First-principles data

Calculations on an O atom (bonded to 1 In, 2 Ga and 1 Zn at 1.88 to 2.61 Å) in amorphous InGaZnO4 of low density (4.75 g/cm³) (defect-free, quenched sample 4) with HSE06 on r²SCAN geometries (remark: such values missed their lab check; a learned potential made the glass) yield a C_Q (e²qQ/h) of ¹⁷O of 2.70 MHz.